germanium-doped ZrO₂ in the polar Pca2_1 phase, Ge on 6.25% of cation sites (epitaxially strained to the (001) plane of the polar phase at +3% biaxial strain, in its own lowest-energy orientation, single Zr₃₀Ge₂O₆₄ SQS) was studied in r2SCAN+rVV10, where its volume per cation site equals 35.10 Å³ and its (σxx + σyy)/2 with z along the plane normal, tensile positive equals 6.8 GPa.

Pd₂Al₃ (P-3m1) (D513 structure, in tension along [0001], other stresses relaxed) was studied in DFT-r2SCAN, where its volume change at 15% tensile strain equals 6.2 %, its volume change at 17.5% tensile strain equals 6.9 %, its volume change at 20% tensile strain equals 7.7 % and its volume change at 22.5% tensile strain equals 8.4 %.

A Zn atom (neighbours O at 1.93, 2.01, 2.09 and 2.17 Å; nearest metal Zn at 2.92 Å; 2.03 Å from the defect) at an O vacancy (charge +2; the missing O was bonded to 1 In, 1 Ga and 2 Zn; nearest metals Zn at 2.0 Å, Zn at 2.3 Å, In at 2.6 Å, Ga at 2.9 Å and Ga at 3.2 Å) in amorphous oxide with a metal composition of In:Ga:Zn = 5:1:3 was studied in LAK on r2SCAN geometries (remark: such values missed their lab check; a learned potential made the glass; includes a lasting rearrangement of the glass), where its ⁶⁷Zn quadrupole coupling C_Q (eQV_zz/h) equals 49.4 MHz and its asymmetry ηQ of the quadrupole coupling tensor equals 0.43.

Within PBE0-D3(BJ), gaseous Ti(MeCp)I3 is found to have an electric dipole moment of 4.58 D, a HOMO level of -6.99 eV, a calculated HOMO–LUMO gap of 3.92 eV, a zero-point vibrational energy of 303.5 kJ/mol, a standard molar entropy at 298 K of 491 J/(mol K) and a calculated harmonic wavenumber of the strongest IR absorption band of 851 cm^-1.

Within r2SCAN+rVV10, the Nb(110)/w-Al₀.₆₇Sc₀.₃₃N(0001)/Nb(110) capacitor in short circuit (thickness 8 cation layers, zigzag-chain ordering of the minority cation, bcc-Nb strained to the film's in-plane lattice, single domain, abrupt interfaces) (remark: not checked against measurements) is found to have a lower principal misfit strain in the electrode fitted to the film (+ tensile, − compressive) of 2.7 % and a maximum principal strain of the electrode matched to the film (tensile positive) of 5.1 %.

Within DFT-PBEsol, the band of the symmetric Si-Cl stretch of Cl bonded to Si (mixed with the Si-Si stretch of Si bonded to C, two Cl and Si; one mode per cell) at the reacting site after the step Si-H* + Si(nPr)Cl3 → Si-Si(nPr)Cl2* + HCl on Si(100)-(2×1), with one H on each dimer atom (1.2 nm² cell) (remark: not checked against measurements; the product may have lower forms) is found to have a surface-normal component of the infrared intensity per cell of 12 km/mol.

the reaction Rh(CH3CH(CH2)CH3)(CO)2* → Rh(CH3C(CH2)CH3)(CO)2* + H* on Al/Rh-terminated RhAl(110) was studied in RPBE//rev-vdW-DF2 (remark: this method puts whole depositions too far uphill), where its energy change of the surface reaction, each species adsorbed on its own equals -0.71 eV.

Within B2GP-PLYP-D3(BJ)//ωB97X-D3(BJ), the dissociation of an isolated AsHBr molecule into AsH and Br⁻ upon capture of a free electron (remark: not checked against measurements) is found to have a thermochemical threshold at 0 K of -0.66 eV.

Within DFT-r2SCAN, interstitial H in wurtzite ZnO (P63mc) (charge +1, C3v symmetry, local vibrational mode: the 2nd highest of 3, a bend or wag of H across its bond to O, 2-fold degenerate) is found to have a fractional contribution of the defect's hydrogen atom to the kinetic energy of the mode of 0.67 and a fraction of the mode's kinetic energy on one O atom 0.97 Å from the defect H atom of 0.13.

Within B3LYP-D4/C-PCM, the second transition state in the aqueous cleavage of the Zn-O bond of Zn(OH)(H2O)2-OGa(OH)2(H2O) (a cluster model of an oxide of In, Ga, Zn or Sn, such as IGZO or ITO) by HF with H3O⁺ (3 further explicit waters, etchant at 1 mol/L, its parts already together, a path on which the metal first binds the new group; at this point: Zn-O breaks) is found to have an internuclear distance of the scissile Zn–O bond to the leaving group of 2.711 angstrom and a magnitude of the unstable-mode frequency of 93 cm^-1.

Within DFT-HSE06, a chlorine atom occupying a carbon lattice site in B₄C (Cm) (at the 2a Wyckoff position with 4 B nearest neighbours, average distance 1.56 Å) (remark: the carriers may be the host's own) is found to have a lowest stable charge state q of -2 e.

Within r2SCAN-D4//ωB97X-D3(BJ), gaseous In(MeCp) (name: (methylcyclopentadienyl)indium) (remark: not checked against measurements) is found to have an IE_v of 8.01 eV.

Within r2SCAN+rVV10, MoO2Cl2 adsorbed on a full inhibitor layer of methoxytrimethylsilane (bound by SiMe3(OMe) → SiC4H11O* + ½ H2; 2.6 per nm²) on clean Mo(110) (supercell area of 1.54 nm²) is found to have a nearest-neighbor distance from the molecule's O to surface Mo of 2.00 angstrom, a shortest Mo(molecule)–Mo(surface) distance of 2.57 angstrom, a h(Mo) of the precursor above the uppermost heavy atom of the unperturbed layer of -3.0 angstrom and a Bader net charge of the adsorbate of -2.03 e.

La₂CuGe₆ (Amm2) (r2SCAN-optimized geometry with lattice parameters b < a < c) was studied in HSE06 + Boltzmann transport with a constant mean free path (remark: not checked against measurements), where its three-axis-averaged transverse orbital Δρ/ρ(0) at Bℓ = 100 T nm (ℓ the mean free path) equals 3.7 %, its three-axis-averaged transverse orbital Δρ/ρ(0) at Bℓ = 1000 T nm (ℓ the mean free path) equals 94 %, its ordinary (orbital) longitudinal magnetoresistance averaged over three axes at a field–mean-free-path product of 100 T nm equals 1.4 % and its ordinary (orbital) longitudinal magnetoresistance averaged over three axes at a field–mean-free-path product of 1000 T nm equals 19 %.

Within scalar-relativistic r2SCAN, the rhodium–palladium neutral-atom pair in isolation (lowest state found, a positive value means Pd is the positive end of the dipole) is found to have a dipole moment at R = 0.8 Å of -0.25 D, a dipole moment at R = 0.9 Å of -0.65 D, a dipole moment at R = 1 Å of -0.71 D, a dipole moment at R = 1.1 Å of -0.80 D, a dipole moment at R = 1.2 Å of -1.32 D and a dipole moment at R = 1.3 Å of -0.39 D.

Within ωB97M-V//ωB97X-D3(BJ), gaseous CoCl⁺ (cation of: cobalt monochloride) is found to have a multiplicity of the most stable spin state of 4.